DFT results

Compound & System & Functional & Remark & Harmonic wavenumber (intensity-weighted mean) [cm-1] \\
\hline
α-cristobalite SiO$_2$(101) with a single-silanol density of 4.9 nm⁻² & band of the bend of CH bonded to two C and Hf (the 6th highest in wavenumber of 6 such; 6 modes per cell) at the reacting site before the step O-Hf(C5H5)2Cl* + H2O → O-Hf(C5H5)2(OH)* + HCl (earlier: HfCp2Cl2 binds at O-H and loses Cl as HCl), supercell cross-section 1.6 nm² & rev-vdW-DF2 & such values missed their lab check in r2SCAN+rVV10 & 814 \\